Calculated properties

tetragonal La2CoIr3B4C2 (space group P42/mcm) was studied in BEEF-vdW, where its average DOS within approximately ±0.4 eV of the Fermi level equals 0.564 states/eV per atom.
La2CuAu3Sn4 (space group P-4m2) (-0.8% biaxial strain in the (110) plane) was studied in GGA-PBEsol, where its calculated electronic band gap equals 0.00 eV.
Ca2Ni3 (space group P-3m1) was studied in AM05, where its V/N equals 21.8 Å^3/atom.
Within GGA-PBEsol, hexagonal Mg3La3Pt2Ni (space group P-62m) is found to have an average DOS within approximately ±0.2 eV of the Fermi level of 0.753 states/eV per atom.
Within LDA, rhombohedral COSe (space group R3m) ((10-10) biaxial strain, ε_∥ = +4.5%, ε_⊥ = 0) (remark: without LO-TO splitting) is found to have an ω_max(Γ) of 1989 cm-1.
rhombohedral CdSc2SnO6 (space group R3) (-1% strain applied along the [0001] axis) was studied in AM05, where its calculated electronic band gap equals 2.66 eV.
rhombohedral Ti3Te4 (space group R-3m) was studied in rev-vdW-DF2, where its average DOS within approximately ±0.2 eV of the Fermi level equals 0.874 states/eV per atom.
Within GGA-PBEsol, cubic pyrochlore Ca2Ta2O7 ((001) biaxial strain, ε_∥ = +2%, ε_⊥ = 0) is found to have a harmonic average of the effective mass of holes over crystal directions of 1.642 m_0, an energy relative to the unstrained structure of 10.79 meV atom⁻¹ and a half-trace of the in-plane stress tensor (compression negative) of 6.875 GPa.
Within revTPSS, tetragonal CaPdSn6 (space group P4/mmm) is found to have an E_f of -0.30 eV/atom.
Within GGA-PBEsol, tetragonal Pt6ZnSb (space group P4/mmm) (ε_biax = +2.4% in the (001) plane) is found to have an average DOS within approximately ±0.2 eV of the Fermi level of 0.571 states/eV per atom, an energy relative to the unstrained structure of 12.58 meV atom⁻¹ and a half-trace of the in-plane stress tensor (compression negative) of 5.052 GPa.
rhombohedral KYCl2Br2 (space group R3m) was studied in r²SCAN, where its harmonic average of the effective mass of holes over crystal directions equals 1.180 m_0.
Within HSE06, monoclinic Nb3Hf2Ta3C8 (space group P2/m) is found to have an average DOS within approximately ±0.4 eV of the Fermi level of 0.255 states/eV per atom.
Sr2La2NiW2O12 (space group R-3m) (at 10 GPa) was studied in SevenNet-0 (machine-learned potential), where its V/N equals 12.1 Å^3/atom.
HfCu4Zn (space group F-43m) (-1.5% uniaxial strain along [110]) was studied in HSE06, where its calculated electronic band gap equals 0.00 eV.
Within LAK, orthorhombic Ir5Ni (space group Amm2) (at 2 GPa) is found to have an average DOS within approximately ±0.2 eV of the Fermi level of 1.272 states/eV per atom.
orthorhombic MgHg3Se2Te2 (space group Cmmm) was studied in r²SCAN, where its E_f equals -0.29 eV/atom.
monoclinic BiSb3Se6 (space group C2/c) was studied in r²SCAN, where its average DOS within approximately ±0.4 eV of the Fermi level equals 0.393 states/eV per atom.
Within GGA-PBEsol, Fe2NiZnN (space group P4/mmm) is found to have an elastic stiffness c13 of 121.6 GPa, an elastic stiffness c33 of 363.4 GPa, an elastic stiffness c44 of 82.97 GPa, a max. atomic spin moment m_s of 1.821 Bohr magnetons, a Poisson's ratio (Hill) of 0.293 and a v_L (polycrystal) of 6.372 km/s.
WNbSeTe3 (space group P3m1) was studied in HSE12s, where its calculated electronic band gap equals 0.00 eV.
Within r²SCAN, In3SnBi (space group P21/m) is found to have a lowest Γ-point phonon frequency excluding acoustic modes (imaginary reported as negative) of 11.77 cm-1.
Within r²SCAN, tetragonal Ga2SnTe (space group I-42d) (remark: doubtful: the gap is so narrow that the bands may be inverted) is found to have a harmonic average of the effective mass of holes over crystal directions of 0.054 m_0.
CaZn2O3 (space group Immm) (at 5 GPa) was studied in AK13, where its calculated E_g^dir equals 3.193 eV.
triclinic Au2AlGaSSe3 (space group P1) (in the Ag2AlGaSSe3 lattice) was studied in HSE06, where its calculated electronic band gap equals 2.28 eV.
GeS2 (space group Ibam) was studied in vdW-DF-cx, where its harmonic average of the effective mass of holes over crystal directions equals 1.975 m_0.